RPBE//rev-vdW-DF2 predicts that the step NH₃* → NH₂* + H* on hfac-precovered Rh(211) (1.7 hfac/nm²) (1.78 nm² cell, hfac: hexafluoroacetylacetonate) (remark: the layer has a lower arrangement that the search missed; the search may have missed a lower arrangement of the layer; the clean surface's cell may differ in width) has an ETS(covered) − ETS(clean), both relative to the gas phase of -0.08 eV.